Calculated properties

Task: estimate the rev-vdW-DF2 on r2SCAN+rVV10 geometries result for the reaction Si-C + HBr → Si-Br + H-C of one molecule with one Si-C bond in SiCO glass without hydrogen (carbon content 9 at.%, represented by Si42C10O64) (at one 1.88 Å bond picked for a low transition state, with the attacked Si bonded to 2 O and 2 C, and the leaving C to 4 Si at angles of 87°, 109° and 139° to the bond) (remark: not checked against measurements; the glass is a bond-switching model).
Answer: initial-state energy (molecule next to the bond) referenced to the free gas and the bare glass -0.44 eV

Q: What does harmonic transition-state theory on RPBE//rev-vdW-DF2 give for the reaction CH3C(O)CHCCH2* → CH3C(O)CHCCH* + H* on Sc/Si-terminated ScSi(010) (axes c < a < b)?
A: The lg(k_fwd/s⁻¹) at 200 °C is 2.5, the lg(k_fwd/s⁻¹) at 300 °C is 4.3, the lg(k_fwd/s⁻¹) at 400 °C is 5.6, the 300 °C reverse rate constant per site at unit coverages, log10(k/s⁻¹) is 4.8 and the log10 of the fraction of gas-phase collisions with the surface that lead to reaction at 300 °C is 0.0.

Task: estimate the HSE06 result for interstitial Co in 2H-MoSe2 (P63/mmc).
Answer: nearest-neighbour distance dNN of Co (neighbour: Se), charge +1 2.28 Å, nearest-neighbour distance dNN of Co (neighbour: Se), charge 0 2.27 Å and nearest-neighbour distance dNN of Co (neighbour: Se), charge -1 2.30 Å

Task: estimate the PBEsol result for the band of the Si-O stretch of OH bonded to Si (the higher in wavenumber of 2 such; one mode per cell) at the reacting site after the step Mg-O-H* + Hf(NMe2)4 → Mg-O-Hf(NMe2)3* + HNMe2 (earlier: MgCp2 binds at O-H and loses Cp as CpH, then H2O replaces the grafted group's Cp with OH, releasing CpH) on α-cristobalite SiO2(101) surface with 4.9 single silanol groups per nm² (1.6 nm² cell) (remark: the product may have lower forms).
Answer: mean bond length ⟨r⟩ of the stretching bonds 1.613 Å

Task: estimate the BEEF-vdW + harmonic transition-state theory on rescaled rev-vdW-DF2 geometries and vibrations result for outward migration of nitrogen at the Ir(211) stepped surface (the most weakly bound atom of an adsorbed layer of 9.6 N atoms/nm² (7 per cell), with the others left on the surface, from its most stable site up to 2.15 Å deep to that on the surface) (remark: not checked against measurements).
Answer: log₁₀[k(200 °C)/s⁻¹] 8.7, log₁₀[k(300 °C)/s⁻¹] 9.5 and log₁₀[k(400 °C)/s⁻¹] 10.0

Q: What does ωB97M-V//r2SCAN+rVV10 give for the ligand transfer F* + BCl3 → Cl* + BFCl2, which hands Cl to a top Li atom (originally bonded to 5 F) on LiF(100) (1.18 nm² cell) (remark: r2SCAN+rVV10 missed its lab check on barriers; a lower path may exist; a more strongly bound state lies off this path; the saddle may be that of another motion)?
A: The maximum energy climb along the path through desorption, from any state to a later one is 0.54 eV.

Task: estimate the binary-encounter-Bethe (BEB) theory on G0W0 levels//ωB97X-D3(BJ) result for gaseous ZnMe(OAc) (name: (acetato)(methyl)zinc) (remark: not checked against measurements).
Answer: total electron impact ionisation cross-section at 100 eV 13.4 Å², total electron impact ionisation cross-section at 200 eV 11.6 Å², total electron impact ionisation cross-section at 500 eV 7.50 Å² and total electron impact ionisation cross-section at 1000 eV 4.77 Å²

Q: What does optB86b-vdW on r2SCAN geometries give for Y solute in tantalum hemicarbide (Ta2C) (No. 164) (rich limits set by the pure elements or spontaneous vacancies, ignoring other compounds) (remark: the same calculation in r2SCAN missed its lab check)?
A: The Ta-rich equilibrium activation enthalpy of diffusion via V_Ta, with its most stable site as the zero of energy is 8.38 eV and the C-rich equilibrium activation enthalpy of diffusion via V_Ta, with its most stable site as the zero of energy is 7.38 eV.

Task: estimate the r2SCAN+rVV10//rev-vdW-DF2 result for the loss of one F atom from adsorbed SiFCH3 to the Co/Si-terminated CoSi2(110) surface, leaving SiCH3* and F* (remark: not checked against measurements).
Answer: reaction energy at infinite separation of the adsorbed species -0.34 eV

Q: What does r2SCAN+rVV10 give for the etch step Cl2(g) → Cl (on 1 As) + Cl (on 1 In) (Cl2 breaking its Cl-Cl bond) on unpassivated InAs(110) surface (1.57 nm² cell)?
A: The outward dipole moment of the cell with the products adsorbed, relative to the unreacted surface is -0.42 e Å.

Q: What does PBEsol give for the band of the Mo-O stretch of O bonded to Al and Mo (one mode per cell) at the reacting site after the step O-MoCl4* + H2O → O-MoCl3(OH)* + HCl (earlier: MoCl5 binds at O-H and loses Cl as HCl) on α-Al2O3(0001) (hydroxylated, bridging OH: 15.3 nm⁻²) (1.4 nm² cell) (remark: such values missed their lab check in r2SCAN+rVV10; the product may have lower forms)?
A: The harm. freq. is 880 1/cm.

Task: estimate the binary-encounter-Bethe (BEB) theory on G0W0 levels//ωB97X-D3(BJ) result for gaseous GeCp2 (name: bis(cyclopentadienyl)germanium) (remark: not checked against measurements).
Answer: kiz (Maxwellian, Te = 2 eV) 1.6e-15 m³/s, kiz (Maxwellian, Te = 3 eV) 9.9e-15 m³/s, kiz (Maxwellian, Te = 5 eV) 5.2e-14 m³/s and kiz (Maxwellian, Te = 10 eV) 2.3e-13 m³/s

Q: What does rev-vdW-DF2 give for Al(CH3)2Cl* on F-precovered Al-terminated γ-TiAl(110) (17.5 F per nm²) (1.37 nm² cell) (remark: the surface itself rearranges; the layer has a lower arrangement that the search missed; may include a further rebuilding of the surface)?
A: The shortest Al-Al bond length at the adsorbate/surface interface is 3.07 Å, the nearest surface Al distance from adsorbate Cl is 2.43 Å, the internal Al-C bond length of the adsorbate is 1.95 Å and the internal Al-Cl bond length of the adsorbate is 2.33 Å.

Q: What does r2SCAN+rVV10 with HSE06 band edges give for interstitial Li (Li_i) in 2H-molybdenum ditelluride (No. 194) (in the growth that favours it most, with chemical potentials relative to the elements of -1.59 eV for Li) (remark: a lower state may be missing; not checked against measurements)?
A: The E_f(q = +1, EF = E_VBM) is 0.30 eV, the E_f(q = -1, EF = E_VBM) is 3.16 eV and the defect formation enthalpy with the Fermi energy at midgap is 0.89 eV.

Q: What does PBEsol give for the band of the rock of CH3 bonded to C (mixed with the symmetric Mo-N stretch of N bonded to C and Mo; the highest in wavenumber of 5 such; one mode per cell) at the reacting site after the step Si-H* + Mo(NtBu)2(NMe2)2 → Si-Mo(NtBu)2(NMe2)* + HNMe2 on Si(100)-(2×1), with one H on each dimer atom (1.2 nm² cell) (remark: not checked against measurements; the product may have lower forms; rough, from few k-points)?
A: The integrated IR absorption intensity per cell, summed over both in-plane polarisations is 4.6 km/mol.

Q: What does r2SCAN+rVV10//rev-vdW-DF2 give for the elementary step Mo(C6H6)(CO)3* → Mo(C6H6)(CO)2* + CO* over Mo(110) in the presence of 9.1 preadsorbed NH species per nm² (1.75 nm² cell) (remark: the same calculation in rev-vdW-DF2 missed its lab check on clean surfaces' barriers; the barrier may be too high, as the path starts above the reactants' lowest state; counts from the reactant's rearranged layer; the top may be too high, as its layer is in a higher form than the reactant's)?
A: The TS energy vs. gas-phase reactant is -3.00 eV and the difference in gas-referenced transition-state energy between the covered and clean surfaces (covered − clean) is 2.38 eV.

Q: What does rev-vdW-DF2 give for one Ir atom filling a single Si vacancy in the top atomic layer of the Si-terminated (011) facet of IrSi (axes b < a < c)?
A: The vertical position of Ir above the clean surface's outermost atoms is 0.28 Å, the off-site displacement of Ir is 0.41 Å, the nearest-neighbor Ir–Si distance is 2.46 Å, the shortest distance from the Ir atom to another Ir atom is 2.52 Å, the net charge on iridium (Bader partitioning) is -0.28 e and the max. host atom displacement is 0.21 Å.

Task: estimate the HISS result for amorphous indium gallium zinc oxide (In:Ga:Zn = 3:1:1 in atomic ratio) with interstitial chlorine (at a site where it rests at charge -1 as a chloride ion, with Cl bonded to Ga at 2.47 Å, In at 2.68 Å, In at 2.92 Å, Fermi level at the conduction band minimum, against ½Cl2) (remark: a learned potential made the glass; not checked against measurements; one site in one model).
Answer: defect formation energy E^f[X^q] for q = -1 -0.20 eV

Q: What does HSE06 give for Rh on Ga's site in beta-Ga2O3 (C2/m) (charge +1, spin 1/2, on the Ga site with 6 O at a mean 2.00 Å, about Cs symmetry, nucleus: O with 2 Ga at 1.88 Å and 1 Rh at 1.93 Å, 1.93 Å from the atom with the most spin)?
A: The isotropic ¹⁷O hyperfine constant A_iso is -18.3 MHz, the axial component of the ¹⁷O hyperfine tensor, (A∥ − A_iso)/2 is -26.6 MHz, the CQ(¹⁷O) is 4.58 MHz, the asymmetry of the EFG tensor is 0.86, the N↑ − N↓ in the atom's Voronoi cell is 0.153 electrons and the Ns↑ − Ns↓ in the atom's PAW sphere is 0.003 electrons.

Task: estimate the RPBE on r2SCAN geometries result for Ti migration by the vacancy mechanism in RuAl (Pm-3m) (starting from Ti on Ru's site and a vacancy of Ru, whose lowest pair has Ti moved to Al's site) (remark: not checked against measurements; the host rearranges differently round the pair and the lone vacancy).
Answer: solute–vacancy binding energy (positive = attractive) 0.46 eV

Q: What does r2SCAN+rVV10 with HSE06 band edges give for a Co substitutional on Pb (CoPb) in B1 lead sulphide (with the pure elements as reservoirs) (remark: not checked against measurements)?
A: The defect formation enthalpy with the Fermi energy at midgap is 1.42 eV and the most stable charge state with the Fermi level at midgap is 0.00 e.

Task: estimate the r2SCAN+rVV10 result for the etch step (*Si)2GeH2 → the surface without it + GeH2(g) (GeH2 leaving; once the site has reacted with 1 H2) on H-terminated Si0.5Ge0.5(100)-(2×1) with one H per dimer atom (at the Ge that starts bonded to H at 1.53, H at 1.54, Si at 2.39 and Si at 2.40 Å, whose 2.40 Å bond breaks, whose 2.39 Å bond breaks, 1.22 nm² cell) (remark: one random arrangement of the alloy).
Answer: outward surface dipole change per cell from before to after the step, with any gas-phase product removed -0.04 e Å

Q: What does PBEsol at r2SCAN's lattice give for the P–Sc complex (PC–ScSi) in 4H-silicon carbide (4H polytype, charge 0, C3v symmetry, atom: the defect's P, with 3 Si and 1 Sc as neighbours)?
A: The Einstein frequency along the stiffest axis (all other atoms fixed) is 444 1/cm.

Q: What does PBE0-D3(BJ)//ωB97X-D3(BJ) give for the homogeneous gas reaction Al(C2H5)3 + O → Al(CH3CH)(C2H5)2 + OH (abstraction by O) (remark: the same calculation in ωB97M-V missed its lab check on activation energies; the saddle lies below the separated products)?
A: The enthalpic barrier at 298 K from infinitely separated reactants along the triplet reaction path is -166.6 kJ mol⁻¹.